bare monoclinic-phase ZrO2 (-111) substrate, F atom (bonded to Xe) of intact adsorbed XeF2, coverage 0.75 per nm² by r²SCAN ΔSCF on r²SCAN+rVV10 geometries (remark: not checked against measurements; at best metastable, as a reacted form is lower) -> initial-state part of the F 1s shift (relative to F bonded to Xe in gaseous XeF2) 1.00 eV